DFT (PBEsol) gives Si incorporated on the C sublattice (site 3 of 4) in HfTa5C6 [P4/mmm, no. 123] (site fraction 1/24) an electronic DOS in a window of about ±0.4 eV centered on the Fermi energy of 0.305 states/eV per atom.
MVS gives YRhAu2 [P4/mmm, no. 123] an electronic DOS in a window of about ±0.4 eV centered on the Fermi energy of 0.200 states/eV per atom.
BEEF-vdW predicts that NbVAl6 [P4/mmm] has an electronic DOS in a window of about ±0.4 eV centered on the Fermi energy of 0.230 states/eV per atom.
MS1 predicts that C15 Laves phase TaV2 has an electronic DOS in a window of about ±0.4 eV centered on the Fermi energy of 1.272 states/eV per atom.
hybrid DFT (HSE06) predicts that Ti6CoGa2 [P-62m, no. 189] (remark: doubtful: a missing or small moment may come from starting with too little spin, or none) has an electronic DOS in a window of about ±0.4 eV centered on the Fermi energy of 0.769 states/eV per atom.
DFT (PBEsol) gives HfTi7Mo6 [Pm] an electronic DOS in a window of about ±0.4 eV centered on the Fermi energy of 1.455 states/eV per atom and an excess enthalpy over a mechanical mixture of R-3m Ti4Mo3 and R-3m Hf4Mo3 of 1.668 meV atom⁻¹.
DFT (PBEsol) gives La3In5 [Cmcm, no. 63] an electronic DOS in a window of about ±0.4 eV centered on the Fermi energy of 0.764 states/eV per atom.
DFT (r2SCAN) predicts that the (100) beta-TiCu4 surface (t_film = 8.9 Å) has an electronic DOS in a window of about ±0.4 eV centered on the Fermi energy of 0.543 states/eV per atom.
hybrid DFT (HSE06) predicts that a neutral N vacancy (next to 2 Mo and 4 W) in WMo3N2 [P-4m2, no. 115] (supercell of 24 atoms) has an electronic DOS in a window of about ±0.4 eV centered on the Fermi energy of 0.463 states/eV per atom.
hybrid DFT (HSE06) predicts that Zn substituting for Mg in Mg2TaPd9 [P4/mmm] (1 in 8) has an electronic DOS in a window of about ±0.4 eV centered on the Fermi energy of 0.431 states/eV per atom.
HISS gives Au3Ag2In3 [C2/m, no. 12] an electronic DOS in a window of about ±0.4 eV centered on the Fermi energy of 0.252 states/eV per atom.
r2SCAN+SOC predicts that a neutral Sc vacancy in YSc2Cu [Cmcm, no. 63] (supercell of 32 atoms) has an electronic DOS in a window of about ±0.4 eV centered on the Fermi energy of 1.070 states/eV per atom.
hybrid DFT (HSE06) gives Ru substituting for Rh (next to 8 Ti) in Ti3MoRh2 [P-3m1] (1 in 12) an electronic DOS in a window of about ±0.4 eV centered on the Fermi energy of 0.220 states/eV per atom.
DFT (PBEsol) gives Hf incorporated on the Ti sublattice (site 5 of 5) in Ti7VSi8 [Pmmm, no. 47] (Hf doping level: 14.3%) an electronic DOS in a window of about ±0.4 eV centered on the Fermi energy of 0.606 states/eV per atom.
DFT (PBEsol) predicts that Re incorporated on the Sn sublattice in Cu3Au-type Pt3Sn (site fraction 1/8) has an electronic DOS in a window of about ±0.4 eV centered on the Fermi energy of 0.533 states/eV per atom, a spin polarisation of the electronic states near the Fermi level of 8.41 % and a largest local magnetic moment (spin contribution) of 1.140 μ_B.
TM predicts that Cu incorporated on the Zn sublattice in antiperovskite Ni3ZnC (site fraction 1/8) has an electronic DOS in a window of about ±0.4 eV centered on the Fermi energy of 0.671 states/eV per atom.
HISS predicts that a neutral Au vacancy in AuAg5In2 [Pbam, no. 55] (supercell of 32 atoms) has an electronic DOS in a window of about ±0.4 eV centered on the Fermi energy of 0.246 states/eV per atom.
DFT (LDA) gives a neutral In vacancy (next to 3 Ca and 6 Mg) in CaMgIn [P31m, no. 157] (supercell of 27 atoms) an electronic DOS in a window of about ±0.4 eV centered on the Fermi energy of 0.586 states/eV per atom.
DFT (PBEsol) gives Cu incorporated on the Pt sublattice in Sc4PtAu2Zn [R-3m, no. 166] (site fraction 1/4) an electronic DOS in a window of about ±0.4 eV centered on the Fermi energy of 0.765 states/eV per atom.
hybrid DFT (HSE06) gives a neutral Ba vacancy (14-fold site) in Ba4CaInAl5 [P-6m2] (44-atom cell) an electronic DOS in a window of about ±0.4 eV centered on the Fermi energy of 0.507 states/eV per atom.
hybrid DFT (HSE06) predicts that Ti2Rh9Cu [P4/mmm, no. 123] has an electronic DOS in a window of about ±0.4 eV centered on the Fermi energy of 0.582 states/eV per atom.
DFT (PBEsol) gives Hg substituting for In (site 2 of 2) in Mg12PtIn3 [P4/mmm] (1 in 6) an electronic DOS in a window of about ±0.4 eV centered on the Fermi energy of 0.413 states/eV per atom.
MGGAC predicts that Ca incorporated on the Mg sublattice in MgAg2Zn [Fm-3m, no. 225] (site fraction 1/8) has an electronic DOS in a window of about ±0.4 eV centered on the Fermi energy of 0.274 states/eV per atom.
DFT (r2SCAN) gives InFeGa [Cmcm, no. 63] an electronic DOS in a window of about ±0.4 eV centered on the Fermi energy of 0.619 states/eV per atom, a spin polarisation of the electronic states near the Fermi level of -30.53 % and a largest local magnetic moment (spin contribution) of 2.133 μ_B.